DFT results

dication [Al(C2H5NO2)(OH)(H2O)4]²⁺ in water, octahedral, singlet, ligand bound by 1 carboxyl O, protonated at amine N; ligand, in any protonation state: glycinate by B3LYP-D4/C-PCM with no outer waters -> Al–O(carboxyl) bond length 1.897 Å, Al–OH distance 1.772 Å, d_min(Al–OH2) 1.930 Å, maximum Al–O distance to coordinated water 1.978 Å
aqueous [Al(C7H3NO4)(H2O)3]⁺, octahedral, singlet, ligand bound by 2 carboxyl O and 1 ring N; ligand, in any protonation state: dipicolinate by B3LYP-D4/C-PCM with no outer waters -> Al–O(carboxyl) bond length 1.896 Å, d(Al–N_ring) 1.935 Å, d_min(Al–OH2) 1.891 Å, maximum Al–O distance to coordinated water 1.937 Å